KPbF$_2$Br (1 0 0) (Cmcm, no. 63) (d$_{slab}$ = 5.9 Å) was studied in HISS, where its computed energy band gap equals 5.40 eV.
Within PBEsol, ErS (Fm$\bar{3}$m, no. 225) (remark: not the ground state) is found to have a formation energy per atom of -2.28 eV/atom.
TlBO3 (R-3c) was studied in MACE-MPA-0 (machine-learned potential), where its mean atomic volume equals 12.1 A^3/atom.
Within r²SCAN, the (110) surface of ZnGaBi (F-43m) (18.6 Å film) is found to have an EA of 4.10 eV.
Tl$_{\mathrm{In}}$ in Ti$_2$MnIn (P4/mmm, no. 123) (site fraction 1/8) was studied in r²SCAN, where its substitution energy E$_{sub}$ equals 0.70 eV.
The (11-20) surface of MnRh3Ga2 (P-3m1) (4.2 Å film) was studied in HSE06 (remark: doubtful), where its electron work function equals 4.64 eV.
A neutral Pd-on-Ir antisite in Ti3Ir2Pd (P4/mmm) (24-atom cell, from the pure elements) was studied in vdW-DF2 (remark: doubtful: it includes the strain energy of another functional's geometry), where its formation enthalpy equals 0.93 eV.
Within r2SCAN+SOC, a neutral Zr-on-Hf antisite in HfZr2N3 (P-6m2) (48-atom cell) is found to have a density of electronic states g(E) within roughly 0.4 eV on either side of the Fermi level of 0.236 states/eV per atom.
Within PBEsol, SrPd$_2$GaSn (1 0 0) (P4/nmm, no. 129) (d$_{slab}$ = 4.6 Å) is found to have an electron work function of 3.41 eV.
Within PBEsol, V$_{\mathrm{Cu}}^{×}$ (site 3 of 4) in ScCu$_8$Sn$_3$ (P3m1, no. 156) (supercell size: 36 atoms, reference: pure elements) is found to have a formation enthalpy of 0.80 eV.
Within PET-MAD-S 1.6 (machine-learned potential), Ge$_{\mathrm{Mg}}^{×}$ (next to 8 Au and 6 Mg) in Mg$_4$Au$_3$Ge (P4/mmm, no. 123) (supercell size: 32 atoms, reference: pure elements) is found to have a formation enthalpy of 1.57 eV.
Within DD-r2SCANH, a neutral O vacancy in La2FeAlO6 (R-3) (40-atom cell) (remark: not the ground state) is found to have a computed largest E$_g$ near the Fermi energy of 1.441 eV, a total magnetization of the cell of 18 Bohr magnetons and a maximum local spin moment of 4.146 Bohr magnetons.
Within PBEsol, Pb$_{\mathrm{As}}$ in BaRh$_2$GaAs (I4mm, no. 107) (site fraction 1/5) is found to have a density of electronic states g(E) within roughly 0.4 eV on either side of the Fermi level of 0.363 states/eV per atom.
Within HSE06, a neutral Hf-on-Ti antisite (site 1 of 3) in Ti5Hf2C2N5 (C2/m) (42-atom cell) is found to have a density of electronic states g(E) within roughly 0.4 eV on either side of the Fermi level of 0.260 states/eV per atom.
HfNbMnCo (F-43m) was studied in PBEsol, where its magnetization M equals 0.26 μ_B/atom.
Nb$_2$CoNi$_3$ (P6$_3$/mmc, no. 194) was studied in MVS, where its density of electronic states g(E) within roughly 0.4 eV on either side of the Fermi level equals 1.102 states/eV per atom, its spin polarization around the Fermi energy equals -19.58 % and its maximum local spin moment equals 1.708 Bohr magnetons.